Calculated properties

[HSE06] Pd4Al7Co [Immm], near configuration (remark: doubtful: it includes the strain energy of another functional's geometry): pair association energy (negative favors association) = -0.143 eV
[CHGNet 0.3.0 (machine-learned potential)] Y9Sn3PTe5 [C2], close pair: pair association energy (negative favors association) = 0.009 eV
[HSE12s] ordered Mg4.5Cd0.5Au3 [P1], mid pair (remark: doubtful: it includes the strain energy of another functional's geometry): pair association energy (negative favors association) = 0.065 eV
[GAM] Hf7NbRh2Zn2 [I4/mmm], distant dopant pair (remark: doubtful: it includes the strain energy of another functional's geometry): pair association energy (negative favors association) = 0.005 eV